{"compound": "hydroxyl-terminated α-Al2O3(0001) at a bridging OH coverage of 15.3 nm⁻²", "system": "Al atom (in CH4Al; bonded to H and C, and to 2 O of the surface) of reacted AlMe (turned into CH4Al (with H from the slab, on O)), coverage 0.73 per nm²", "method": "HSE06 ΔSCF on r2SCAN+rVV10 geometries", "remark": "not checked against measurements; other products may be lower", "core-level Al 2p3/2 binding-energy shift (relative to Al bonded to C in gaseous AlMe) [eV]": -3.41}
{"compound": "clean (110) surface of NiAl", "system": "surface Al atom (bonded to 6 Ni and 2 Al, and to O of the adsorbate; 0.2 Å above the adsorbate-free surface's top heavy atom) beside reacted MoOCl4 (split into Cl3MoO (on Al and Ni) and Cl (on Al and Ni)), coverage 1.08 per nm²", "method": "PBEsol ΔSCF on r2SCAN+rVV10 geometries", "remark": "its lab check passed, but had no case like this; other products may be lower", "Al 2p3/2 core-level shift with respect to the substrate line [eV]": 0.49}
{"compound": "bare RuAl(110)", "system": "surface Al atom (bonded to 6 Ru and 4 Al, and to Cl and Nb of the adsorbate; level with the adsorbate-free surface's top heavy atom) beside reacted NbCl5 (split into Cl3Nb (on Al and Ru) and 2 × Cl (on Al and Ru)), coverage 1.00 per nm²", "method": "PBEsol ΔSCF on r2SCAN+rVV10 geometries", "remark": "its lab check passed, but had no case like this; other products may be lower", "Al 2p3/2 core-level shift with respect to the substrate line [eV]": 0.80}
{"compound": "clean (10-10) surface of AlN", "system": "surface Al atom (bonded to 3 N, and to N of the adsorbate; level with the adsorbate-free surface's top heavy atom; one of 2 alike) beside reacted SiH(NMe2)3 (split into C4H13N2Si (on Al and N) and C2H6N (on Al)), coverage 1.08 per nm²", "method": "HSE06 ΔSCF on r2SCAN+rVV10 geometries", "remark": "its lab check passed, but had no case like this; other products may be lower", "Al 2p3/2 core-level shift with respect to the substrate line [eV]": 0.14}
{"compound": "amorphous HfO2 with 6.7 OH per nm²", "system": "Al atom (bonded to 3 C, and to O of the surface) of intact adsorbed AlEt3, coverage 0.84 per nm²", "method": "PBEsol ΔSCF on r2SCAN+rVV10 geometries", "remark": "not checked against measurements; one small patch, and a learned potential made the glass", "ΔEB(Al 2p3/2) vs. gas-phase Al(C2H5)3 (Al bonded to 3 C) [eV]": -2.72}